Calculated properties

Within PET-OMat-S (machine-learned potential), GeSi2C2Sn (P3m1, trigonal) is found to have a bulk modulus of 110 GPa. Within Stillinger-Weber (force field), Zn3CdS4 (zinc cadmium sulfide) (P-43m, cubic) is found to have a volume of 21.1 Å³/atom.